First-principles data

[DFT-r2SCAN] Fr2CdZn3F12 in R-3m: Vzz(Fr) = -1.69 ×10²¹ V/m², quadrupole asymmetry parameter for francium = 0.00, Vzz(Cd) = 2.00 ×10²¹ V/m², quadrupole asymmetry parameter for cadmium = 0.00, Vzz(Zn) = -0.70 ×10²¹ V/m², quadrupole asymmetry parameter for zinc = 0.27
[DFT-r2SCAN] CrIr₃ in Pmmn: Vzz(Cr) = -0.18 ×10²¹ V/m², quadrupole asymmetry parameter for chromium = 0.22, absolute value of the nuclear quadrupole coupling constant of chromium = 0.661 MHz, highest-frequency Cr NQR line = 0.333 MHz
[r2SCAN+rVV10] C22H28Cd2Cl2N4O6 in P-1: Vzz(Cd) = -8.10 ×10²¹ V/m², quadrupole asymmetry parameter for cadmium = 0.80, Vzz(Cl) = -7.39 ×10²¹ V/m², quadrupole asymmetry parameter for chlorine = 0.26, absolute value of the nuclear quadrupole coupling constant of chlorine = 14.6 MHz, highest-frequency Cl NQR line = 7.38 MHz
[DFT-r2SCAN] Sc3ZrO6 in P21/m: Vzz(Zr) = 2.05 ×10²¹ V/m², quadrupole asymmetry parameter for zirconium = 0.83, absolute value of the nuclear quadrupole coupling constant of zirconium = 8.73 MHz, highest-frequency Zr NQR line = 2.38 MHz
[DFT-r2SCAN] MgIr5Ga4 in P4/mmm: Vzz(Mg) = 0.52 ×10²¹ V/m², quadrupole asymmetry parameter for magnesium = 0.00, absolute value of the nuclear quadrupole coupling constant of magnesium = 2.48 MHz, highest-frequency Mg NQR line = 0.745 MHz
[DFT-r2SCAN] KLiPdF₅ in C2/c: Vzz(K) = 2.87 ×10²¹ V/m², quadrupole asymmetry parameter for potassium = 0.29, absolute value of the nuclear quadrupole coupling constant of potassium = 4.18 MHz, highest-frequency K NQR line = 2.12 MHz, Vzz(Li) = -0.073 ×10²¹ V/m², quadrupole asymmetry parameter for lithium = 0.36
[DFT-r2SCAN] BaAgGa in C2/m: Vzz(Ba) = 2.42 ×10²¹ V/m², quadrupole asymmetry parameter for barium = 0.08, absolute value of the nuclear quadrupole coupling constant of barium = 13.8 MHz, highest-frequency Ba NQR line = 6.92 MHz, Vzz(Ag) = 12.6 ×10²¹ V/m², quadrupole asymmetry parameter for silver = 0.62
[DFT-r2SCAN] cubic double perovskite Sr₂AlSbO₆: Vzz(Sr) = 0.00 ×10²¹ V/m², Vzz(Al) = 0.00 ×10²¹ V/m², Vzz(Sb) = 0.00 ×10²¹ V/m², Vzz(O) = 9.32 ×10²¹ V/m², quadrupole asymmetry parameter for oxygen = 0.00, absolute value of the nuclear quadrupole coupling constant of oxygen = 5.77 MHz
[DFT-r2SCAN] WRuIr2 in Cmcm: Vzz(W) = -7.67 ×10²¹ V/m², quadrupole asymmetry parameter for tungsten = 0.08, Vzz(Ru) = -4.48 ×10²¹ V/m², quadrupole asymmetry parameter for ruthenium = 0.21, absolute value of the nuclear quadrupole coupling constant of ruthenium = 49.9 MHz, highest-frequency Ru NQR line = 14.8 MHz
[DFT-r2SCAN] Nb₃Zn₃N in Fd3̄m: Vzz(Nb) = -5.61 ×10²¹ V/m², quadrupole asymmetry parameter for niobium = 0.04, absolute value of the nuclear quadrupole coupling constant of niobium = 43.4 MHz, highest-frequency Nb NQR line = 7.23 MHz, Vzz(N) = -0.11 ×10²¹ V/m², quadrupole asymmetry parameter for nitrogen = 0.00
[DFT-r2SCAN] La₆MgGa in I4/mmm: Vzz(Mg) = -0.72 ×10²¹ V/m², quadrupole asymmetry parameter for magnesium = 0.00, absolute value of the nuclear quadrupole coupling constant of magnesium = 3.49 MHz, highest-frequency Mg NQR line = 1.05 MHz, Vzz(Ga) = -1.64 ×10²¹ V/m², quadrupole asymmetry parameter for gallium = 0.00
[DFT-r2SCAN] Ta4GeC2Sb in P-6m2: Vzz(Ge) = -10.3 ×10²¹ V/m², quadrupole asymmetry parameter for germanium = 0.00, absolute value of the nuclear quadrupole coupling constant of germanium = 48.8 MHz, highest-frequency Ge NQR line = 8.13 MHz, Vzz(C) = -0.01 ×10²¹ V/m², Vzz(Sb) = -9.16 ×10²¹ V/m²